Computed values

Rb2NaCrF6 (Fm-3m), (110) surface, 8.9 Å film | r2SCAN | net moment: 0.30 μB per atom
CrFe4Rh (F-43m) | PBEsol (remark: doubtful) | density of states within about 0.4 eV of the Fermi level: 0.968 states/eV per atom | spin polarisation near the Fermi level: 10.69 % | largest spin moment on one atom: 2.176 μB
CuAlTe$_2$ (Pm, no. 6), 2D sheet, 3-layer stack | LDA | ionization potential: 4.65 eV
Y$_4$CuZn$_2$Ga (R$\bar{3}$m, no. 166), Hg$_{Zn}$ center, 1 of 8 replaced | PET-OMat-S (machine-learned potential) | substitution energy: -0.19 eV
VHfTaO$_6$ (P4$_2$nm, no. 102) | r2SCAN | largest spin moment on one atom: 1.641 μB
ordered GaP$_{0.125}$As$_{0.875}$ (I$\bar{4}$2m, no. 121), Be$_{Ga}$ center (next to 3 As and 1 P), 1 of 16 replaced | PBEsol | substitution energy: 0.65 eV
TiVMo$_2$N$_4$ (P$\bar{6}$m2, no. 187), C$_{N}$ center (next to 3 Mo and 3 V), 1 of 16 replaced | r2SCAN | lattice constant a: 2.826 Å | lattice constant c: 11.05 Å | mean distance from the doped site to its 6 nearest neighbours: 2.111 Å | change in volume per atom: 0.563 %
La$_2$AuAl$_7$ (P4mm, no. 99), V$_{La}^{×}$ center (next to 16 Al), vs. pure elements, 40 atoms/cell | PBEsol | defect formation energy: 3.69 eV